DFT (r2SCAN) gives Rb3MnSc2S6 (space group C2/m) an atomic volume of 23.8 Å3/atom.

r2SCAN+rVV10 gives SnCl₂F₂ (tin(IV) dichloride difluoride) (space group P-1) an atomic volume of 22.1 Å3/atom.

DFT (r2SCAN) gives Au₆ZnBi (space group P4/mmm) an atomic volume of 18.6 Å3/atom.

r2SCAN+U gives Fe₂AlO₄ (space group P4₁22) an atomic volume of 10.3 Å3/atom.